First-principles data

Q: What does hybrid DFT (HSE06) give for a Pt-on-In substitution (Pt_{In}) in cubic InAl3P4 (P-43m) (alloy with ordered site occupancies) (remark: spin-orbit coupling matters here, and is left out; less sure for a partly filled d or f shell; a charge may not be stable; the host's gap may be too narrow)?
A: The transition level above valence band (+2/+1) is 0.01 eV and the transition level below conduction band (+2/+1) is 2.39 eV.

Q: What does dielectric-dependent range-separated hybrid r²SCAN give for a neighbouring Hf_W + O_Se defect pair in a free-standing 2H-WSe2 monolayer (remark: depends on the cell's size; a charge is only barely stable; such values missed their lab check)?
A: The transition level above valence band (+1/0) is 0.14 eV, the transition level below conduction band (+1/0) is 2.44 eV and the transition level relative to the vacuum level (+1/0) is -5.63 eV.

Task: estimate the r²SCAN with HSE06 band edges result for Pd on Si's site in ZrSiO4 (I41/amd) (remark: less sure for a partly filled d or f shell; the carriers may be the host's own; a charge may not be stable; the host's gap may be too narrow).
Answer: transition level above valence band (+2/+1) 0.38 eV and transition level below conduction band (+2/+1) 6.07 eV

Task: estimate the DD-r²SCAN result for a complex of an O monovacancy and a Sc-on-Hf substitution (V_{O}–Sc_{Hf}) in monoclinic HfO2 (lowest-energy configuration for each charge state) (remark: its two charges lie on unlike sites or axes; not checked against measurements).
Answer: transition level above valence band (0/-1) 5.09 eV, pressure coefficient of the transition level's height above the valence band (0/-1) 6 meV/GPa and pressure coefficient of the transition level's depth below the conduction band (0/-1) 1 meV/GPa

Task: estimate the DD-r²SCAN result for a complex of an Y-on-Al substitution and a Ti-on-Al substitution (Y_{Al}–Ti_{Al}) in AlN (lowest-energy configuration for each charge state) (remark: not checked against measurements).
Answer: transition level above valence band (0/-1) 5.35 eV, pressure coefficient of the transition level's height above the valence band (0/-1) 14 meV/GPa and pressure coefficient of the transition level's depth below the conduction band (0/-1) 30 meV/GPa

Q: What does r²SCAN with HSE06 band edges + a hydrogenic model with r²SCAN's band mass give for a Te-on-P substitution (Te_{P}) in tetragonal InAlP2 (P-4m2) (remark: this method missed its lab check)?
A: The transition level above valence band (+1/0) is 2.22 eV and the transition level below conduction band (+1/0) is 0.05 eV.

Task: estimate the hybrid DFT (HSE06) result for a Ta-on-Ga substitution (Ta_{Ga}) in GaP (total magnetic moment 0 μB for q = +2 and 1 μB for q = +1).
Answer: transition level above valence band (+2/+1) 0.31 eV and transition level below conduction band (+2/+1) 1.95 eV

Q: What does hybrid DFT (HSE06) give for substitutional defect (CH3)_Te in an unsupported 2H-MoTe2 monolayer (remark: the same atoms are lower as another defect; such values missed their lab check)?
A: The transition level above valence band (+1/0) is 0.69 eV, the transition level below conduction band (+1/0) is 0.88 eV, the transition level relative to the vacuum level (+1/0) is -4.53 eV, the transition level above valence band (0/-1) is 1.23 eV, the transition level below conduction band (0/-1) is 0.34 eV and the transition level relative to the vacuum level (0/-1) is -3.99 eV.

Task: estimate the dielectric-dependent range-separated hybrid r²SCAN result for interstitial B inside the layer in free-standing monolayer 1T-HfS2 (remark: such values missed their lab check).
Answer: transition level above valence band (+1/0) 2.29 eV, transition level below conduction band (+1/0) 0.77 eV, transition level relative to the vacuum level (+1/0) -5.21 eV, transition level above valence band (0/-1) 2.41 eV, transition level below conduction band (0/-1) 0.64 eV and transition level relative to the vacuum level (0/-1) -5.08 eV

Q: What does hybrid DFT (HSE06) give for a Na-on-Dy substitution (Na_{Dy}) in C-type Dy2O3 (at the 8a Wyckoff position with 6 O nearest neighbours, average distance 2.28 Å) (remark: the host's gap may be too narrow; 4f levels left out)?
A: The transition level above valence band (+2/0) is 0.97 eV and the transition level below conduction band (+2/0) is 4.49 eV.

Task: estimate the DFT (r2SCAN) result for a complex of a Ti-on-Hf substitution and an Al-on-Hf substitution (Ti_{Hf}–Al_{Hf}) in HfZrO4 (Pc) (chemically ordered alloy, most stable configuration at every charge state) (remark: the pair may not be bound; not checked against measurements).
Answer: transition level above valence band (-2/-3) 4.34 eV, pressure coefficient of the transition level's height above the valence band (-2/-3) 17 meV/GPa and pressure coefficient of the transition level's depth below the conduction band (-2/-3) -4 meV/GPa

Q: What does hybrid DFT (HSE06) give for a complex of an O monovacancy and a C-on-O substitution (V_{O}–C_{O}) in beta-Ga2O3 (at O sites with 4 Ga neighbors (average 2.01 Å) and 3 Ga neighbors (average 1.87 Å), spin moment 1 μB in the -1 charge state and 0 μB in the -2 charge state, with the -1 charge state in a metastable structure) (remark: one charge is never the lowest (negative U))?
A: The transition level above valence band (-1/-2) is 3.10 eV and the transition level below conduction band (-1/-2) is 1.11 eV.

Task: estimate the hybrid DFT (HSE06) result for a Se monovacancy (V_{Se}) in ZnSe (total magnetic moment 0 μB for q = +2 and 1 μB for q = +1) (remark: one charge is never the lowest (negative U)).
Answer: transition level above valence band (+2/+1) 1.89 eV and transition level below conduction band (+2/+1) 0.53 eV

Q: What does DFT (r2SCAN) give for a C-on-O substitution (C_{O}) in ZnO (total magnetic moment 3 μB for q = +1 and 2 μB for q = 0) (remark: one charge is never the lowest (negative U); this method missed its lab check)?
A: The transition level above valence band (+1/0) is 0.50 eV and the transition level below conduction band (+1/0) is 0.76 eV.

Q: What does hybrid DFT (HSE06) give for a Be-on-Sb substitution (Be_{Sb}) in orthorhombic Sb2S3 (Wyckoff position 4c, coordinated by 6 S at an average distance of 2.84 Å) (remark: not checked against measurements)?
A: The transition level above valence band (+1/-1) is 0.74 eV and the transition level below conduction band (+1/-1) is 1.10 eV.

Q: What does DD-r²SCAN give for a complex of a Zr-on-Si substitution and a N-on-O substitution (Zr_{Si}–N_{O}) in quartz (SiO2) (P3_221) (lowest-energy configuration for each charge state) (remark: not checked against measurements)?
A: The transition level above valence band (+2/+1) is 3.25 eV.

Task: estimate the DFT (r2SCAN) result for a C-on-O substitution (C_{O}) in rutile SnO2 (P4_2/mnm) (spin moment 0 μB at q = +4, 1 μB at q = +3, metastable structure at q = +4 and +3) (remark: it has rearranged away from the named sites; one charge is never the lowest (negative U); the same atoms are lower as another defect; this method missed its lab check).
Answer: transition level above valence band (+4/+3) 0.94 eV and transition level below conduction band (+4/+3) 0.84 eV

Q: What does DD-RSH-CAM give for a Mo-on-Ba substitution (Mo_{Ba}) in tetragonal BaTiO3 (remark: the perfect host is probably unstable at 0 K; less sure for a partly filled d or f shell)?
A: The transition level above valence band (+1/0) is 3.75 eV and the transition level below conduction band (+1/0) is 0.57 eV.

Task: estimate the hybrid DFT (HSE06) result for a complex of H in an interstitial position and a substitutional S impurity (H_{i}–S_{C}) in diamond (C) (total magnetic moment 1 μB for q = 0 and 0 μB for q = -1).
Answer: transition level above valence band (0/-1) 5.24 eV and transition level below conduction band (0/-1) 0.05 eV

Task: estimate the G0W0@r²SCAN + r²SCAN relaxation energies result for a Se-on-F substitution (Se_{F}) in rutile MgF2 (remark: a charge may not be stable; an unsure finite-size correction; the carriers may be the host's own; the host's gap may be too narrow; not converged with the cell's size; not checked against measurements).
Answer: transition level above valence band (+5/+4) 1.85 eV

Task: estimate the HISS result for a complex of an As monovacancy and antisite Ga on the As sublattice (V_{As}–Ga_{As}) in GaAs (net magnetization 0 μB (q = +1), 1 μB (q = 0), metastable geometry for q = 0) (remark: this method missed its lab check).
Answer: transition level above valence band (+1/0) 0.71 eV and transition level below conduction band (+1/0) 1.01 eV

Q: What does r²SCAN+rVV10 with HSE06 band edges + a polaron self-interaction correction give for a K substitutional on Zn in zinc telluride (remark: spin-orbit coupling matters here, and is left out; may be too deep; a charge may not be stable; this method missed its lab check)?
A: The transition level above valence band (0/-1) is 0.54 eV and the transition level below conduction band (0/-1) is 1.78 eV.

Q: What does hybrid DFT (HSE06) give for a Cu-on-Si substitution (Cu_{Si}) in sinoite (Si2N2O) (total magnetic moment 3 μB for q = 0 and 2 μB for q = -1)?
A: The transition level above valence band (0/-1) is 1.14 eV and the transition level below conduction band (0/-1) is 5.46 eV.

Q: What does r²SCAN with HSE06 band edges give for Cr in an interstitial position (Cr_{i}) in monoclinic Al7BN8 (Cm) (alloy with ordered site occupancies) (remark: a lower state may be missing; less sure for a partly filled d or f shell; the host's gap may be too narrow)?
A: The transition level above valence band (+1/0) is 3.07 eV, the transition level below conduction band (+1/0) is 2.02 eV, the transition level above valence band (0/-1) is 3.50 eV and the transition level below conduction band (0/-1) is 1.59 eV.